Computed values

When Si2Cl6/N(CH3)2-covered tetragonal MoSi2(112) (Si-terminated, 3.2 N(CH3)2/nm²) (supercell area of 1.24 nm²) is calculated with r2SCAN+rVV10//rev-vdW-DF2 (remark: the same calculation in rev-vdW-DF2 missed its lab check on clean surfaces), the adsorption energy (negative values indicate binding) is -0.61 eV and the change in adsorbate binding energy from the clean surface (positive = weakened, negative = strengthened) is -0.01 eV. When the reaction Al(CH3)3* + NiCl2* → Al(CH3)3Cl* + NiCl* on Al-terminated NiAl(100) is calculated with optB88-vdW//rev-vdW-DF2 (remark: this method puts whole depositions too far uphill; a bond is so stretched that an adsorbate may be little more than its pieces), the ΔE_rxn (species adsorbed separately) is 0.03 eV. When the reaction CH3* + H* → CH4(g) (recombinative desorption) at the two atoms of one dimer (Ge-CH3 and Sn-H) on otherwise Cl-covered Ge(001)-2×1 (2.56 nm² cell) is calculated with rev-vdW-DF2//r2SCAN+rVV10 (remark: r2SCAN+rVV10 missed its lab check on barriers; the surface rearranged as it relaxed), the activation energy is 1.65 eV and the reverse barrier from the adsorbed products is 1.58 eV. We ran ωB97M-V/SMD//B3LYP-D4 with 12 explicit outer waters on the displacement of 2 H2O from [Cd(H2O)7]²⁺ by Br⁻ to yield [CdBr(H2O)5]⁺ in water (remark: this method missed its lab check; the method's mean absolute error on like measurements is 2.5 log units) and found that its decadic logarithm of the complexation constant at 25 °C is 2.5 and its standard reaction free energy ΔG° at 25 °C is -14.2 kJ/mol. We ran r2SCAN+rVV10 on the reaction MeOH → OMe* + H* (dissociative adsorption) on RuO2(110) surface, no adsorbates or surface termination groups (1.18 nm² supercell) (remark: r2SCAN+rVV10's magnetism here may be an artefact) and found that its d(H–O) at the TS (bond cleaved) is 1.19 Å and its minimum possible magnitude of the imaginary frequency at the saddle point is 1009 1/cm. When a Ga atom (bonded to 4 O at 1.81 to 1.92 Å) (the lower in coupling of 2 such) in a-InGaZnO (In:Ga:Zn = 2:3:1) (non-defective cell, melt-quench realization 8) is calculated with r2SCAN with semicore states (remark: such values missed their lab check; a learned potential made the glass), the ⁷¹Ga quadrupole coupling C_Q (eQV_zz/h) is 24.5 MHz. When one impact of a neutral 50 eV Ar atom on dimerized Si0.5Ge0.5(100) (2×1) with one Cl adsorbed on every dimer atom (at normal incidence onto a 0 K slab, aimed 0.1 Å from the highest Si, flight line 0.64 Å from Cl (height 1.9 Å above the top) and 0.10 Å from Si (at the top)) is calculated with r2SCAN molecular dynamics (remark: the slab is thin for this impact; one trajectory, not a mean), the maximum depth d_max of Ar below the topmost host atom (negative above it) is -1.24 Å. When a magnesium–oxygen defect pair (MgSi–OC) in 4H-SiC (4H polytype, charge -1, spin 1/2, on the hexagonal site of C and the quasi-cubic site of Si, about Cs symmetry, nucleus: C with 4 Si at 1.88 to 1.90 Å, 3.57 Å from the atom with the most spin) is calculated with DD-PBE0 on HSE06 geometries, the A_iso(¹³C) is 15.7 MHz, the dipolar ¹³C hyperfine coupling constant T (A∥ = a_iso + 2T) is 0.25 MHz and the spin density integrated over the atom's Voronoi cell is 0.003 electrons. When an isolated system of one neutral hafnium atom and one neutral mercury atom (lowest state found, E(AB) − E(A) − E(B)) is calculated with scalar-relativistic Hartree-Fock (remark: not checked against measurements; lacks spin-orbit coupling, which matters here), the two-body interaction energy at 1.1 Å separation is 200.2 eV, the two-body interaction energy at 1.2 Å separation is 129.6 eV, the two-body interaction energy at 1.3 Å separation is 85.53 eV, the two-body interaction energy at 1.4 Å separation is 57.43 eV, the two-body interaction energy at 1.5 Å separation is 39.19 eV and the two-body interaction energy at 1.6 Å separation is 27.13 eV. We ran PBEsol on HSE06 geometries on a scandium–copper defect pair (Sc_{Hf}–Cu_{i}) in monoclinic HfO2 (charge -1, spin 1/2, about C1 symmetry, nucleus: Sc with 7 O at 2.11 to 2.31 Å and 1 Cu at 2.58 Å, part of the defect, 2.58 Å from the atom with the most spin) (remark: not checked against measurements; this charge is never the stable one; the sign means little, as η is near 1) and found that its e²qQ/h of ⁴⁵Sc is 10.5 MHz. When cubic SrTiO3 (Pm-3m) containing 6.2×10²⁰ cm⁻³ substitutional Ta on Ti sites (3.7% site fraction) (periodic charge-neutral doping, pristine r2SCAN lattice constants, SOC not included) is calculated with DFT-r2SCAN (remark: not checked against measurements; forms that distort the whole host were lower), the EF − EC (undoped host with the same number of electrons in jellium) is 0.112 eV. When tetragonal (P42/nmc) Hf0.75Zr0.25O2 with Ge on 3.12% of the cation sites (stress-free, one quasi-random Hf23Zr8GeO64 cell) is calculated with r2SCAN+rVV10, the effective coordination number of germanium is 4.0, the mean Ge bond length is 1.792 Å, the effective coordination number of hafnium is 6.5, the mean Hf bond length is 2.134 Å, the effective coordination number of zirconium is 6.7 and the mean Zr bond length is 2.152 Å. When SiH2(NHtBu)2 adsorbed on bare bixbyite In2O3(111) (coverage 0.56 per nm², reacted: split into SiC8H21N2 (on In and O) and H (on O), 1 Si-H and 1 N-H bonds opened and 1 N-H bond formed) is calculated with r2SCAN+rVV10 (remark: not checked against measurements; electrons probably enter the slab's conduction band, so it's sensitive to the cell and method; other products may be lower), the adsorption energy of the reacted state relative to the gas-phase molecule (negative if exothermic) is -4.15 eV. When CH3NH2* → CH3NH* + H* on Al/Ru-terminated RuAl(110) is calculated with RPBE//rev-vdW-DF2, the barrier height from the adsorbed reactant to the transition state is 1.32 eV and the Ea,app (from the gas-phase reactant) is 0.69 eV. We ran DD-PBE0 on HSE06 geometries on a hafnium–copper defect pair (Hf_{Si}–Cu_{i}) in low quartz (SiO2) (charge +2, spin 1/2, about C1 symmetry, nucleus: O with 1 Si at 1.67 Å, 1 Cu at 1.89 Å and 1 Hf at 2.02 Å, 1.89 Å from the atom with the most spin) and found that its isotropic part of the ¹⁷O hyperfine tensor is -30.0 MHz, its axial component of the ¹⁷O hyperfine tensor, (A∥ − A_iso)/2 is -9.21 MHz, its e²qQ/h for ¹⁷O is 4.21 MHz and its spin density integrated over the atom's Voronoi cell is 0.045 electrons. When a surface Al atom (bonded to 8 Al, and to O of the adsorbate; level with the adsorbate-free surface's top heavy atom; one of 2 alike) beside the adsorbed product of the step OMe* → H2C=O* + H* (earlier: OMe is adsorbed alone) on bare (111)-oriented aluminum surface (coverage = 0.91/nm2) is calculated with RPBE ΔSCF on r2SCAN+rVV10 geometries (remark: its lab check passed, but had no case like this; the product may have lower forms), the Al 2p3/2 core-level binding energy relative to EF (calibrated against one experimental peak) is 73.13 eV and the Al 2p3/2 BE shift from the substrate signal is 0.48 eV. When a C atom (bonded to 3 H and C; one of 2 alike) of intact adsorbed iPrOH on am-Al2O3 with a surface F concentration of 7.2 at./nm² (coverage = 0.90/nm2) is calculated with r2SCAN ΔSCF on r2SCAN+rVV10 geometries (remark: not checked against measurements; one small patch, and a learned potential made the glass; the surface is metastable, as it has a lower form), the C 1s chemical shift with respect to C bonded to 3 H and C in isopropyl alcohol vapor, averaged over 2 atoms is 0.87 eV, the initial-state part of the C 1s shift (relative to C bonded to 3 H and C in gaseous iPrOH, a mean over 2 such atoms) is 1.67 eV and the final-state (screening) part of the C 1s shift (relative to C bonded to 3 H and C in gaseous iPrOH, a mean over 2 such atoms) is -0.80 eV. When Ni on Ti's site in rutile TiO2 (space group P42/mnm) (net spin 1 μB at charge -1 and 2 μB at charge -2) is calculated with DFT-r2SCAN (remark: depends on the cell's size), the ΔQ in the one-dimensional configuration coordinate diagram (-1/-2) is 1.74 amu^½ Å and the maximum displacement of any atom between the q = -1 and q = -2 geometries is 0.12 Å. When interstitial carbon diffusion in Co (space group P63/mmc) (FM) is calculated with RPBE (remark: this method missed its lab check on diffusivities), the migration energy Em within the (001) plane excluding ZPE is 1.28 eV and the Em in the (001) plane (incl. ZPE) is 1.24 eV. We ran harmonic transition-state theory on optB88-vdW//rev-vdW-DF2 on HCOOH* → CHOH* + O* on Cp-precovered Ir(111) (1.9 Cp/nm²) (supercell area of 1.61 nm²) (remark: the same calculation in rev-vdW-DF2 missed its lab check on clean surfaces' barriers; the layer has a lower arrangement that the search missed) and found that its decadic logarithm of the forward rate coefficient in s⁻¹ at 200 °C is 3.7, its decadic logarithm of the forward rate coefficient in s⁻¹ at 300 °C is 5.1, its decadic logarithm of the forward rate coefficient in s⁻¹ at 400 °C is 6.1 and its log10(k_rev/s⁻¹) at 300 °C, per site at unit coverages is 7.0. We ran transition-state theory with Eckart tunneling on ωB97M-V//ωB97X-D3(BJ) on the gas-phase ligand exchange WOF4 + In(CH3)3 → WO(CH3)F3 + In(CH3)2F (remark: not checked against measurements) and found that its log10 rate constant (cm3 molecule-1 s-1, 100 °C, high-P limit) is -17.0, its log10 rate constant (cm3 molecule-1 s-1, 200 °C, high-P limit) is -16.6, its log10 rate constant (cm3 molecule-1 s-1, 300 °C, high-P limit) is -16.3 and its log10 rate constant (cm3 molecule-1 s-1, 400 °C, high-P limit) is -16.0. We ran DFT-PBEsol on the band of the symmetric W-F stretch of F bonded to W (one mode per cell) at the reacting site after the step WF5* → WF4* + F* (earlier: WF6 dissociates at its bond to F) on Ru(0001) with no preadsorbed species (1.0 nm² surface cell) (remark: the product may have lower forms) and found that its mean bond distance of the stretching bonds is 1.846 Å. We ran DD-PBE0 on hydrogen interstitial (H_i) in a-In-Ga-Mg-O with In:Ga:Mg = 1:1:1 (154-atom supercell, sample 2, EF at the CBM, referenced to ½H2) (remark: a learned potential made the glass; the activation energy is too high, to judge by measurements on In-Ga-Zn oxides) and found that its formation energy of the most stable site plus percolation barrier for migration, charge +1 is 1.10 eV. When polar orthorhombic (Pca21) ZrO2 with Ca on 6.25% of the cation sites and W on 6.25% of the cation sites (zero stress, single Zr28Ca2W2O64 SQS, homogeneous polarization switching via the tetragonal phase) is calculated with DFT (LDA) (remark: not checked against measurements), the switching barrier Eb is 24.2 meV per formula unit, the reaction energy of polarization switching, E_final − E_initial, without dopant rearrangement is -7.9 meV per formula unit and the ferroelectric polarization Ps along c, half of the total reversal 2P_s is 55.6 μC/cm².